When tricarbonyl(2,3-dimethylbutadiene)ruthenium adsorbed on a-HfO2 with 6.7 F/nm² (1.19 nm² surface unit cell, gas-phase pressure of 10 Pa) is calculated with transition-state theory on HSE06-D3(BJ)//r²SCAN+rVV10 (remark: not checked against measurements; one patch of a glass that a learned potential made; the slab has a lower form), the log10 θeq of the intact molecule at 250 °C, neglecting reactions is -3.8.